DFT results

Task: estimate the r2SCAN with spin–orbit coupling result for the rubidium lanthanum actinium sulfide Rb<sub>4</sub>LaAc<sub>3</sub>S<sub>8</sub> (R-3m).
Answer: valence-band spin-splitting energy 0.00 meV, α (VB spin splitting) 0.00 eV Å, conduction-band spin splitting Δ<sub>c</sub> 0.00 meV and k-linear conduction-band spin-splitting coefficient 0.00 eV Å